First-principles data

| Compound | Space group | Case | Functional | Remark | Result |
|---|---|---|---|---|---|
| cubic CaCu4In | F-43m, cubic | Zr replacing Ca, sublattice concentration 1/4 | DFT (LDA) | - | density of electronic states g(E) within roughly 0.4 eV on either side of the Fermi level 0.351 states/eV per atom |
| chalcopyrite copper indium diselenide | - | Te replacing In, sublattice concentration 1/8 | r²SCAN+D3(BJ) | doubtful: it includes the strain energy of another functional's geometry | ΔE_sub 3.00 eV |
| Ti2Si | I4/mcm | - | PET-MAD-S 1.6 (machine-learned potential) | - | cell volume per atom 15.6 Å^3/atom |
| orthorhombic CrAl | Pnma, orthorhombic | neutral Al-on-Cr antisite defect (next to 10 Al and 4 Cr), 32-atom host supercell | MN12-SX | doubtful: the moment doesn't fit the electron count, so bands are partly filled on this k-mesh | calculated energy gap between occupied and unoccupied states 0.000 eV; cell spin magnetic moment 2 μ_B; maximum atom-resolved spin moment 3.138 μ_B |
| orthorhombic In8PAs6Sb | Fmm2, orthorhombic | Al replacing In (next to 2 As, 1 P and 1 Sb), sublattice concentration 1/16 | DFT (r2SCAN) | - | a 8.652 Å; length of lattice vector b 17.28 Å; c-axis lattice parameter 12.20 Å; ⟨d⟩ from the doped site to its 4 NNs 2.513 Å; change in average atomic volume -1.352 % |
| rhombohedral Cd2Hg3S2Te3 | R3m, rhombohedral | (11-20) surface plane, 4.4 Å thick | hybrid DFT (HSE06) | - | valence band maximum below the vacuum level 5.77 eV |
| Zr2TiPtSi4 | Pm | neutral Zr vacancy (15-fold site), 32-atom cell | DFT-PBEsol | - | density of electronic states g(E) within roughly 0.4 eV on either side of the Fermi level 0.532 states/eV per atom |
| Rh4SiP | R-3m | - | OFR2 | - | density of electronic states g(E) within roughly 0.4 eV on either side of the Fermi level 0.557 states/eV per atom |